Simulation summary

LDA run on B-doped wurtzite GaN with B on 16.7% of cation sites, (0001) film, εxx = εyy = +2%, single SQS cell (Ga₄₀B₈N₄₈) (remark: the same calculation in r2SCAN+rVV10 missed its lab check) finished: high-frequency dielectric constant perpendicular to the c axis = 5.83, high-frequency relative permittivity ε∞ along c = 5.79
PBEsol run on Er-doped wurtzite AlN with Er on 41.7% of cation sites, no applied stress, one SQS realization with cell contents Al₂₈Er₂₀N₄₈ (remark: the same calculation in r2SCAN+rVV10 missed its lab check) finished: high-frequency dielectric constant perpendicular to the c axis = 5.80, high-frequency relative permittivity ε∞ along c = 5.97